DFT results

With HSE06 hybrid DFT, we obtain for monoclinic Cu<sub>2</sub>CoF<sub>9</sub> (space group C2/m, No. 12) a theoretical min. direct gap of 2.83 eV.
With HSE06 hybrid DFT, we obtain for RbNiBr3 (space group P63/mmc) a theoretical min. direct gap of 3.62 eV.
Calculations on tetragonal TbSF (space group P4/nmm, No. 129) with HSE06 hybrid DFT (remark: 4f levels left out) yield a theoretical min. direct gap of 2.17 eV.
Calculations on VO(H2PO4)2 (space group P4/ncc) with HSE06 hybrid DFT yield a theoretical min. direct gap of 4.14 eV.
With HSE06 hybrid DFT, we obtain for MgAl2O4 (space group Cmcm) a theoretical min. direct gap of 7.13 eV and a theoretical energy gap including spin-orbit interaction of 7.13 eV.
With HSE06 hybrid DFT, we obtain for rhombohedral KLi<sub>2</sub>Cu<sub>3</sub>As<sub>2</sub> (space group R-3m, No. 166) a theoretical min. direct gap of 0.89 eV and a theoretical energy gap including spin-orbit interaction of 0.76 eV.
Calculations on orthorhombic Zn<sub>2</sub>PtO<sub>4</sub> (space group Imma, No. 74) with HSE06 hybrid DFT yield a theoretical min. direct gap of 2.75 eV, a theoretical energy gap including spin-orbit interaction of 2.45 eV and a theoretical SOC-corrected minimum direct gap of 2.82 eV.
Calculations on monoclinic Mn<sub>3</sub>(AsO<sub>4</sub>)<sub>2</sub> (space group P2<sub>1</sub>/c, No. 14) with HSE06 hybrid DFT yield a theoretical min. direct gap of 3.46 eV.